Task: estimate the DFT-r2SCAN result for Cs2RbKCl2F2 (P2/m) (remark: doubtful: the cell and its end members may not have kept one structure).
Answer: mixing energy relative to Cs2RbKF4 and Cs2RbKCl4 in the P2/m structure 111.3 meV atom⁻¹